orthorhombic ScTe2 (#71), +1% strain applied along the [010] axis by r²SCAN => D(E) averaged from about 0.2 eV below to about 0.2 eV above EF 0.310 states/eV per atom, uniaxial normal stress (compression negative) 0.990 GPa
Ta4Si3P (R-3m) by optPBE-vdW => D(E) averaged from about 0.2 eV below to about 0.2 eV above EF 0.399 states/eV per atom
hexagonal Ti2GeN (#194) by TPSS => D(E) averaged from about 0.2 eV below to about 0.2 eV above EF 0.533 states/eV per atom
tetragonal Sr2RhCdN (#123), +1% strain applied along the [001] axis by MN15-L => D(E) averaged from about 0.2 eV below to about 0.2 eV above EF 0.418 states/eV per atom
orthorhombic NbW2CN2 (#38), -2% strain applied along the [100] axis by GGA-PBEsol => D(E) averaged from about 0.2 eV below to about 0.2 eV above EF 0.307 states/eV per atom, strain energy per atom 10.70 meV atom⁻¹, uniaxial normal stress (compression negative) -16.46 GPa
FeCoPI, 2D form, +2% in-plane biaxial strain by r²SCAN => D(E) averaged from about 0.2 eV below to about 0.2 eV above EF 0.651 states/eV per atom
orthorhombic PtPdCdIn (#47) by r²SCAN+rVV10 => D(E) averaged from about 0.2 eV below to about 0.2 eV above EF 0.372 states/eV per atom
rhombohedral ZrMnZn3Hg (#160) by MVS => D(E) averaged from about 0.2 eV below to about 0.2 eV above EF 0.542 states/eV per atom, electron spin polarization in an energy window around EF -19.38 %, largest on-site spin moment 3.729 μB
monoclinic NiCu6 (#12), +0.75% strain applied along the [010] axis by r²SCAN => D(E) averaged from about 0.2 eV below to about 0.2 eV above EF 0.413 states/eV per atom, strain energy per atom 0.276 meV atom⁻¹, uniaxial normal stress (compression negative) 1.022 GPa
tetragonal RuCu3Al5 (#119), -2.4% strain applied along the [100] axis by DFT-LDA => D(E) averaged from about 0.2 eV below to about 0.2 eV above EF 0.461 states/eV per atom
monoclinic Fe5Co2 (#12), +1.5% strain applied along the [010] axis by GGA-PBEsol => D(E) averaged from about 0.2 eV below to about 0.2 eV above EF 0.684 states/eV per atom, electron spin polarization in an energy window around EF -16.98 %, largest on-site spin moment 2.542 μB, strain energy per atom 1.412 meV atom⁻¹, uniaxial normal stress (compression negative) 2.869 GPa
monoclinic CdCuZn2O4 (#10), under 4 GPa pressure by SOGGA => D(E) averaged from about 0.2 eV below to about 0.2 eV above EF 0.455 states/eV per atom
SrIr2B2 (Fddd) by SCAN => D(E) averaged from about 0.2 eV below to about 0.2 eV above EF 0.168 states/eV per atom
tetragonal Co8Ge (#139) by AM05 => D(E) averaged from about 0.2 eV below to about 0.2 eV above EF 1.083 states/eV per atom, electron spin polarization in an energy window around EF -56.40 %, largest on-site spin moment 1.454 μB
orthorhombic BaIr (#63) by BLYP => D(E) averaged from about 0.2 eV below to about 0.2 eV above EF 0.533 states/eV per atom
trigonal Ti3SSe3Te2 (#156), lattice fixed to that of Hf3SSe3Te2 by r²SCAN+D3(BJ) (remark: doubtful: the average over energy may be far from the value at the Fermi level itself, and can even change the other way) => D(E) averaged from about 0.2 eV below to about 0.2 eV above EF 0.423 states/eV per atom
tetragonal Co2Ag3Al3 (#123), under 5 GPa pressure by HSEsol => D(E) averaged from about 0.2 eV below to about 0.2 eV above EF 0.257 states/eV per atom, electron spin polarization in an energy window around EF -14.38 %, largest on-site spin moment 1.502 μB
1T-palladium diselenide by DFT-LDA => D(E) averaged from about 0.2 eV below to about 0.2 eV above EF 0.408 states/eV per atom, average electron speed at the Fermi level 5.793 10⁵ m/s
WTi2Se6 (P-31m) by DFT-LDA => D(E) averaged from about 0.2 eV below to about 0.2 eV above EF 0.927 states/eV per atom, largest on-site spin moment 0.002 μB, electron spin polarization in an energy window around EF -11.31 %
hexagonal InPbSb (#186), lattice fixed to that of InSnSb by r²SCAN => D(E) averaged from about 0.2 eV below to about 0.2 eV above EF 0.367 states/eV per atom
hexagonal HfMoN2 (#187), under 4 GPa pressure by LAK => D(E) averaged from about 0.2 eV below to about 0.2 eV above EF 0.347 states/eV per atom
Cs2TcF6 (P-3m1), +2.25% shear strain between [1-100] and [0001] by DFT-LDA (remark: doubtful: the average over energy may be far from the value at the Fermi level itself, and can even change the other way) => D(E) averaged from about 0.2 eV below to about 0.2 eV above EF 1.813 states/eV per atom
rhombohedral PdZrF6 (#148), under 6 GPa pressure by TM => D(E) averaged from about 0.2 eV below to about 0.2 eV above EF 1.090 states/eV per atom
orthorhombic LaZn2GeO (#63) by vdW-DF-cx => D(E) averaged from about 0.2 eV below to about 0.2 eV above EF 0.290 states/eV per atom